Simulation summary

With PW91, we obtain for Co3Al4 (C2/m) an electronic DOS in a window of about ±0.2 eV centered on the Fermi energy of 0.878 states/eV per atom. Calculations on MoP4 (C2/c) with DFT-PBE yield an electronic DOS in a window of about ±0.2 eV centered on the Fermi energy of 0.093 states/eV per atom. Calculations on C54-Si2Ti with PW91 yield an electronic DOS in a window of about ±0.2 eV centered on the Fermi energy of 0.360 states/eV per atom. With DFT-r2SCAN, we obtain for a (11-20)-oriented surface of CuS2Zn (P3m1) (3.8 Å film) an electronic DOS in a window of about ±0.2 eV centered on the Fermi energy of 0.355 states/eV per atom. With optB88-vdW, we obtain for a (010)-oriented surface of CMoW (Pna2_1) (9.1 Å film) an electronic DOS in a window of about ±0.2 eV centered on the Fermi energy of 0.603 states/eV per atom. Calculations on a (001)-oriented surface of Fe (Fm-3m) (18.7 Å film) with DFT-PBEsol (remark: doubtful) yield an electronic DOS in a window of about ±0.2 eV centered on the Fermi energy of 1.803 states/eV per atom. With DFT-PBEsol, we obtain for a (001)-oriented surface of Ca2CuO3 (Immm) (18.1 Å film) (remark: doubtful) an electronic DOS in a window of about ±0.2 eV centered on the Fermi energy of 0.113 states/eV per atom. With WC, we obtain for a (101)-oriented surface of As2BaCo2 (I4/mmm) (11.1 Å film) an electronic DOS in a window of about ±0.2 eV centered on the Fermi energy of 0.852 states/eV per atom. With DFT-r2SCAN, we obtain for the (100) surface of D023 ZrAl3 (I4/mmm) (4.0 Å film) an electronic DOS in a window of about ±0.2 eV centered on the Fermi energy of 0.568 states/eV per atom. Calculations on a (110)-oriented surface of Al (11.4 Å film) with DFT-PBEsol yield an electronic DOS in a window of about ±0.2 eV centered on the Fermi energy of 0.463 states/eV per atom. Calculations on a (001)-oriented surface of Co2PtSi6 (Immm) (5.7 Å film) with DFT-PBE yield an electronic DOS in a window of about ±0.2 eV centered on the Fermi energy of 0.392 states/eV per atom. With rVV10, we obtain for a 2D sheet of AsGa2I (Cm) (2 layers) an electronic DOS in a window of about ±0.2 eV centered on the Fermi energy of 0.174 states/eV per atom.